Simulation summary

[r2SCAN+rVV10] InP(110) surface carrying 8.2 adsorbed bromine atoms per nm², with no adsorbates beforehand, surface unit cell of 1.47 nm² (remark: a rebuilt layer, which a real surface needn't reach): mean net atomic charge (Bader) before modification, surface In that gains 1 added Br neighbours = 0.93 e, mean Bader charge of surface In bonded to 1 added Br, after modification = 1.08 e, pre-modification average In–P back-bond distance (bonds that remain unbroken) at surface In sites that bind 1 added Br = 2.564 Å, average backbond length to P after the modification for surface In bound to 1 of the added Br (intact backbonds only) = 2.711 Å
[r2SCAN+rVV10] ZrN(100) from a bare start, with 4.8 N per nm² substituted, each by 2 O, surface unit cell of 0.84 nm² (remark: a rebuilt layer, which a real surface needn't reach): mean Bader charge before the modification, lifted surface Zr bonded to 3 O of the added atoms = 2.00 e, average Bader charge after modification on lifted surface Zr bonded to 3 added O = 2.46 e, average pre-modification Zr–N bond distance over the unbroken backbonds of lifted surface Zr coordinated to 3 added O = 2.293 Å, mean bond length after surface treatment for the retained back bonds to nitrogen of a lifted surface zirconium atom binding 3 added O = 2.109 Å
[r2SCAN+rVV10] initially bare α-MoO3(010), after replacing 3.1 O per nm² by S, surface unit cell of 1.29 nm² (remark: the slab may be too thin): mean net atomic charge (Bader) before modification, surface Mo that gains 1 added S neighbours = 2.80 e, mean Bader charge of surface Mo bonded to 1 added S, after modification = 2.47 e, pre-modification average Mo–O back-bond distance (bonds that remain unbroken) at surface Mo sites that bind 1 added S = 1.952 Å, average backbond length to O after the modification for surface Mo bound to 1 of the added S (intact backbonds only) = 1.950 Å
[r2SCAN+rVV10] GaN(10-10) with NH2 singly capping each uppermost Ga and H singly capping each uppermost N, at an adsorbed HCl loading of 1.0 per nm², surface unit cell of 0.99 nm²: mean net atomic charge (Bader) before modification, surface N that gains 1 added H neighbours = -1.31 e, mean Bader charge of surface N bonded to 1 added H, after modification = -1.25 e
[r2SCAN+rVV10] hexagonal La2O3(0001) + 0.8 HCl/nm² (adsorbed on the bare surface), surface unit cell of 1.20 nm²: mean net atomic charge (Bader) before modification, surface La that gains 1 added Cl neighbours = 2.09 e, mean Bader charge of surface La bonded to 1 added Cl, after modification = 2.10 e, pre-modification average La–O back-bond distance (bonds that remain unbroken) at surface La sites that bind 1 added Cl = 2.535 Å, average backbond length to O after the modification for surface La bound to 1 of the added Cl (intact backbonds only) = 2.598 Å
[r2SCAN+rVV10] tetragonal SrTiO3(001) in a reconstructed, hydroxylated SrO-terminated form with OH shared between two Sr and lattice OH, after adsorption of 3.3 HCl nm⁻², surface unit cell of 1.21 nm² (remark: a rebuilt layer, which a real surface needn't reach): mean net atomic charge (Bader) before modification, surface O that gains 1 added H neighbours = -1.33 e, mean Bader charge of surface O bonded to 1 added H, after modification = -1.26 e, pre-modification average O–Sr back-bond distance (bonds that remain unbroken) at surface O sites that bind 1 added H = 2.532 Å, average backbond length to Sr after the modification for surface O bound to 1 of the added H (intact backbonds only) = 2.737 Å
[r2SCAN+rVV10] hydroxylated monoclinic ZrO2(001) with 7.5×10¹⁴ bridging OH/cm², after adsorbing 5.6×10¹⁴ HF/cm², surface unit cell of 1.07 nm² (remark: a lower structure may exist; a rebuilt layer, which a real surface needn't reach): mean net atomic charge (Bader) before modification, surface O that gains 1 added H neighbours = -1.27 e, mean Bader charge of surface O bonded to 1 added H, after modification = -1.28 e, pre-modification average O–Zr back-bond distance (bonds that remain unbroken) at surface O sites that bind 1 added H = 2.032 Å, average backbond length to Zr after the modification for surface O bound to 1 of the added H (intact backbonds only) = 2.194 Å
[r2SCAN+rVV10] clean (111) surface of Cu2O following HCl adsorption to a coverage of 0.8 molecules/nm², surface unit cell of 1.24 nm² (remark: a rebuilt layer, which a real surface needn't reach; its electronic state is in doubt): mean net atomic charge (Bader) before modification, surface O that gains 1 added H neighbours = -1.08 e, mean Bader charge of surface O bonded to 1 added H, after modification = -1.14 e, pre-modification average O–Cu back-bond distance (bonds that remain unbroken) at surface O sites that bind 1 added H = 1.796 Å, average backbond length to Cu after the modification for surface O bound to 1 of the added H (intact backbonds only) = 1.906 Å
[r2SCAN+rVV10] H-terminated Ge(110) (one H per top Ge atom) with 4.4 HCl per nm² adsorbed, surface unit cell of 1.36 nm² (remark: a rebuilt layer, which a real surface needn't reach): mean Bader charge before the modification, lifted surface Ge bonded to 2 Cl of the added atoms = 0.31 e, average Bader charge after modification on lifted surface Ge bonded to 2 added Cl = 1.26 e, bond length d_avg before modification (unbroken backbonds to Ge neighbors, lifted surface Ge coordinated to 2 added Cl) = 2.431 Å, Ge–Ge distance following modification, averaged over the intact back bonds of a lifted surface Ge carrying 2 added Cl = 2.435 Å
[r2SCAN+rVV10] initially bare anatase TiO2(001), after adsorbing 7.0 HF per nm², 1.28 nm² cell (remark: a rebuilt layer, which a real surface needn't reach; the starting surface has a lower form): mean net atomic charge (Bader) before modification, surface Ti that gains 1 added F neighbours = 2.29 e, mean Bader charge of surface Ti bonded to 1 added F, after modification = 2.38 e, pre-modification average Ti–O back-bond distance (bonds that remain unbroken) at surface Ti sites that bind 1 added F = 1.961 Å, average backbond length to O after the modification for surface Ti bound to 1 of the added F (intact backbonds only) = 1.921 Å
[r2SCAN+rVV10] HF-covered rutile GeO2(110) (3.7 HF/nm², initially bare), surface unit cell of 1.07 nm² (remark: sensitive to the slab's thickness): mean net atomic charge (Bader) before modification, surface O that gains 1 added H neighbours = -1.23 e, mean Bader charge of surface O bonded to 1 added H, after modification = -1.24 e, pre-modification average O–Ge back-bond distance (bonds that remain unbroken) at surface O sites that bind 1 added H = 1.787 Å, average backbond length to Ge after the modification for surface O bound to 1 of the added H (intact backbonds only) = 1.925 Å
[r2SCAN+rVV10] 1L-MoS2 after S → 2 O exchange at 2.9 S sites per nm², surface unit cell of 1.40 nm² (remark: a rebuilt layer, which a real surface needn't reach; this coverage is unstable against its neighbours, or a lower structure was missed): mean Bader charge before the modification, lifted surface Mo bonded to 5 O of the added atoms = 1.33 e, average Bader charge after modification on lifted surface Mo bonded to 5 added O = 2.48 e
[r2SCAN+rVV10] (11-20) face of 4H-SiC, initially bare, after uptake of 11.2 F per square nanometre, surface unit cell of 1.07 nm² (remark: a rebuilt layer, which a real surface needn't reach): mean net atomic charge (Bader) before modification, surface Si that gains 1 added F neighbours = 2.78 e, mean Bader charge of surface Si bonded to 1 added F, after modification = 2.89 e, pre-modification average Si–C back-bond distance (bonds that remain unbroken) at surface Si sites that bind 1 added F = 1.819 Å, average backbond length to C after the modification for surface Si bound to 1 of the added F (intact backbonds only) = 1.866 Å
[r2SCAN+rVV10] S-adsorbed Rh(111) (θ = 1.3 S/nm², initially adsorbate-free surface), surface unit cell of 0.75 nm² (remark: r2SCAN+rVV10's magnetism here may be an artefact): mean net atomic charge (Bader) before modification, surface Rh that gains 1 added S neighbours = -0.05 e, mean Bader charge of surface Rh bonded to 1 added S, after modification = 0.05 e, average backbond length to Rh before the modification for surface Rh bound to 1 of the added S (intact backbonds only) = 2.668 Å, mean bond distance from surface Rh carrying 1 added S to its back-bonded Rh neighbours, intact bonds, after modification = 2.707 Å
[r2SCAN+rVV10] α-quartz SiO2(10-10) with 7.6 vicinal silanols per nm², after replacing 0.8 OH per nm² by Cl, 1.31 nm² cell: mean net atomic charge (Bader) before modification, surface Si that gains 1 added Cl neighbours = 3.36 e, mean Bader charge of surface Si bonded to 1 added Cl, after modification = 3.30 e, pre-modification average Si–O back-bond distance (bonds that remain unbroken) at surface Si sites that bind 1 added Cl = 1.612 Å, average backbond length to O after the modification for surface Si bound to 1 of the added Cl (intact backbonds only) = 1.604 Å
[r2SCAN+rVV10] initially bare bixbyite-type Y2O3(111) after O → 2 Br exchange at 6.2 O sites per nm², surface unit cell of 1.94 nm² (remark: a rebuilt layer, which a real surface needn't reach): mean Bader charge before the modification, lifted surface Y bonded to 6 Br of the added atoms = 2.19 e, average Bader charge after modification on lifted surface Y bonded to 6 added Br = 2.07 e
[r2SCAN+rVV10] rearranged, otherwise clean β-Si3N4(0001) slab with HF adsorbed at an areal density of 9.3 nm⁻², surface unit cell of 1.50 nm² (remark: a rebuilt layer, which a real surface needn't reach): mean net atomic charge (Bader) before modification, surface Si that gains 1 added F neighbours = 3.11 e, mean Bader charge of surface Si bonded to 1 added F, after modification = 3.27 e, pre-modification average Si–N back-bond distance (bonds that remain unbroken) at surface Si sites that bind 1 added F = 1.730 Å, average backbond length to N after the modification for surface Si bound to 1 of the added F (intact backbonds only) = 1.710 Å
[r2SCAN+rVV10] (001) surface of monoclinic WO3, bare at first, after ligand exchange of 2.8 O per nm² at a ratio of 2 F per O, surface unit cell of 1.08 nm²: mean net atomic charge (Bader) before modification, surface W that gains 1 added F neighbours = 3.13 e, mean Bader charge of surface W bonded to 1 added F, after modification = 3.22 e, pre-modification average W–O back-bond distance (bonds that remain unbroken) at surface W sites that bind 1 added F = 1.918 Å, average backbond length to O after the modification for surface W bound to 1 of the added F (intact backbonds only) = 1.906 Å
[r2SCAN+rVV10] initially bare Nb(110), after adsorbing 3.3 N per nm², 0.92 nm² cell: mean net atomic charge (Bader) before modification, surface Nb that gains 1 added N neighbours = 0.00 e, mean Bader charge of surface Nb bonded to 1 added N, after modification = 0.32 e, average backbond length to Nb before the modification for surface Nb bound to 1 of the added N (intact backbonds only) = 2.832 Å, mean bond distance from surface Nb carrying 1 added N to its back-bonded Nb neighbours, intact bonds, after modification = 2.881 Å
[r2SCAN+rVV10] Si(111)-(2×2) adatom/rest-atom model + 5.9 HCl/nm² (adsorbed on the bare surface), surface unit cell of 1.53 nm² (remark: a rebuilt layer, which a real surface needn't reach): mean net atomic charge (Bader) before modification, surface Si that gains 1 added H neighbours = 0.03 e, mean Bader charge of surface Si bonded to 1 added H, after modification = 0.74 e, average backbond length to Si before the modification for surface Si bound to 1 of the added H (intact backbonds only) = 2.383 Å, mean bond distance from surface Si carrying 1 added H to its back-bonded Si neighbours, intact bonds, after modification = 2.344 Å
[r2SCAN+rVV10] hydroxylated MgO(111) surface (13.1 bridging OH per nm²) after adsorption of 8.7 HCl per nm², surface unit cell of 0.92 nm² (remark: a rebuilt layer, which a real surface needn't reach): mean net atomic charge (Bader) before modification, surface Mg that gains 1 added Cl neighbours = 1.75 e, mean Bader charge of surface Mg bonded to 1 added Cl, after modification = 1.75 e, pre-modification average Mg–O back-bond distance (bonds that remain unbroken) at surface Mg sites that bind 1 added Cl = 2.067 Å, average backbond length to O after the modification for surface Mg bound to 1 of the added Cl (intact backbonds only) = 2.068 Å
[r2SCAN+rVV10] (010) face of orthorhombic NiSi (Pnma, b shortest), initially bare, with nitrogen adsorbed at an areal density of 10.6 atoms nm⁻², surface unit cell of 1.13 nm² (remark: a rebuilt layer, which a real surface needn't reach; the starting surface has a lower form): mean Bader charge before the modification, lifted surface Si bonded to 2 N of the added atoms = 0.79 e, average Bader charge after modification on lifted surface Si bonded to 2 added N = 1.92 e, average pre-modification Si–Ni bond distance over the unbroken backbonds of lifted surface Si coordinated to 2 added N = 2.238 Å, mean bond length after surface treatment for the retained back bonds to nickel of a lifted surface silicon atom binding 2 added N = 2.360 Å
[r2SCAN+rVV10] Ir(111)-(2×2)-O (0.25 ML O in fcc hollows) with 23.6 F per nm² adsorbed, surface unit cell of 1.02 nm² (remark: a rebuilt layer, which a real surface needn't reach): mean Bader charge before the modification, lifted surface Ir bonded to 4 F of the added atoms = 0.23 e, average Bader charge after modification on lifted surface Ir bonded to 4 added F = 2.29 e, average pre-modification Ir–O bond distance over the unbroken backbonds of lifted surface Ir coordinated to 4 added F = 2.023 Å, mean bond length after surface treatment for the retained back bonds to oxygen of a lifted surface iridium atom binding 4 added F = 1.867 Å
[r2SCAN+rVV10] Cl-adsorbed Au(100) (θ = 17.8 Cl/nm², initially adsorbate-free surface), surface unit cell of 1.34 nm² (remark: a lower structure may exist; a rebuilt layer, which a real surface needn't reach): mean Bader charge before the modification, lifted surface Au bonded to 4 Cl of the added atoms = -0.05 e, average Bader charge after modification on lifted surface Au bonded to 4 added Cl = 0.80 e, bond length d_avg before modification (unbroken backbonds to Au neighbors, lifted surface Au coordinated to 4 added Cl) = 2.900 Å, Au–Au distance following modification, averaged over the intact back bonds of a lifted surface Au carrying 4 added Cl = 3.429 Å